- gas-phase proton-transfer reaction SiH3N(CH3)2 + CH3OH → SiH3OCH3 + HN(CH3)2: transition-state theory with Eckart tunneling on ωB97M-V//ωB97X-D3(BJ) (remark: this method missed its lab check on rates) decadic logarithm of the fraction of reactive collisions in the infinite-pressure limit at 100 °C -12.8, decadic logarithm of the fraction of reactive collisions in the infinite-pressure limit at 200 °C -11.4, decadic logarithm of the fraction of reactive collisions in the infinite-pressure limit at 300 °C -10.4, decadic logarithm of the fraction of reactive collisions in the infinite-pressure limit at 400 °C -9.7
- carborundum (P6_3mc), 4H polytype: r2SCAN meta-GGA Bader charge of C (on the site beside 4 Si) -2.76 e, Bader charge of Si (on the site beside 4 C) 2.75 e
- Mo in place of one Ni atom 0.3 Å below the Ni/Si-terminated NiSi(111) surface, axes b < a < c, Mo relaxes off the site: rev-vdW-DF2 Δz of Mo from the topmost clean-surface atoms (positive outward) -0.64 Å, off-site displacement of Mo 1.43 Å, Mo–Si NN distance 2.38 Å, Mo–Ni NN distance 2.71 Å, Bader charge on Mo 0.19 e, maximum host-atom displacement 0.99 Å
- Si-Si oxidation in the Si(SiH3)2(OH)-SiH3 silicon cluster model by H2O2(aq), no further explicit waters, etchant at 1 mol/L, one-step oxidation: r2SCAN-D4/SMD//B3LYP-D4 (remark: this method missed its lab check) complexation free energy at 25 °C (reactant complex minus separated reactants) 19.7 kJ/mol, free energy of the product complex with respect to the isolated reactants at 25 °C -500.9 kJ/mol
- pair of neutral He and Cl atoms in vacuum, lowest electronic state found, head-on collision, by centre-of-mass energy: scalar-relativistic ωB97M-V (remark: not checked against measurements) r_min at 1 eV 1.713 Å, r_min at 3 eV 1.405 Å, r_min at 10 eV 1.053 Å, r_min at 30 eV 0.760 Å, r_min at 100 eV 0.531 Å, r_min at 300 eV 0.3494 Å
- loss of one H from SiH2OC(CH3)(CHC(CH3)(O))* to form SiHOC(CH3)(CHC(CH3)(O))* and H* on rhodium (211): harmonic transition-state theory on RPBE//rev-vdW-DF2 (remark: a bond is so stretched that an adsorbate may be little more than its pieces) common logarithm of the rate constant of the back reaction in s⁻¹ per site, at 300 °C and unit coverages 8.0
- polar orthorhombic (Pca21) HfO2 with Nd on 18.8% of the cation sites and compensating vacancies on 4.69% of the O sites, stress-free, one quasi-random Hf26Nd6O61 cell: DFT-LDA (remark: not checked against measurements; the polar phase is strongly distorted) lattice parameter a 5.213 Å, lattice constant b 5.072 Å, cell length c 5.116 Å
- amorphous indium gallium zinc oxide with an atomic ratio of In:Ga:Zn = 10:1:1, In atom (bonded to 6 O at 2.14 to 2.43 Å), defect-free, quenched sample 2: r2SCAN with semicore states (remark: such values missed their lab check, which had only other elements; a learned potential made the glass; the sign means little, as η is near 1) ¹¹⁵In quadrupolar coupling constant C_Q 214 MHz